Formula & Symmetry & Functional & Remark & Result \\
\hline
C5H11NO2S & C2/c & r2SCAN+rVV10 & - & formation energy -0.38 eV/atom \\
CaLa2AlN & P4/mmm, #123 & r2SCAN+rVV10 & metallic, and in good metals electrons carry most of the heat & bulk over shear modulus 1.46; longitudinal sound speed 5.20 km/s; transverse sound speed 3.11 km/s; mean sound speed 3.44 km/s; Debye temperature 349 K; minimum lattice thermal conductivity 0.74 W/(m K) \\
ZrFeZn4 & F-43m, #216 & r2SCAN meta-GGA & - & reflectance (450 nm) 52 %; reflectance (550 nm) 54 %; reflectance (633 nm) 56 %; reflectance (650 nm) 57 % \\
Sr2Cu3 & Cmcm, #63 & r2SCAN meta-GGA & - & elastic constant (C11) 56.3 GPa; elastic constant (C12) 25.7 GPa; elastic constant (C13) 26.6 GPa; elastic constant (C22) 36.3 GPa; elastic constant (C23) 22.1 GPa; elastic constant (C33) 72.7 GPa \\
ScMg3Zr2 & C2/m & r2SCAN meta-GGA & - & plasma frequency 2.65 eV; rms Fermi velocity 2.60 ×10⁵ m/s; resistivity times mean free path 19.6 ×10⁻¹⁶ Ω m²; lowest plasma frequency 2.28 eV; highest plasma frequency 2.83 eV; resistivity times mean free path along best axis 17.3 ×10⁻¹⁶ Ω m² \\
Rb2NpI2Br4 & C2/m, #12 & r2SCAN+rVV10 shifted to the HSE06 gap & - & refractive index at 589 nm (along b) 1.89; refractive index at 589 nm (at 6° from c) 1.90; refractive index at 589 nm (nearly perpendicular to the bc plane) 1.98 \\
Ba5Ca7 & Pmm2, #25 & r2SCAN meta-GGA & - & mean Bader basin volume (Ba) 50.1 Å³; mean Bader basin volume (Ca) 53.7 Å³ \\
K3Tl3PbBr8 & R-3m, #166 & r2SCAN+rVV10 & - & hole mass (in the ab plane) 2.9 m_e; hole mass (along c) 0.84 m_e \\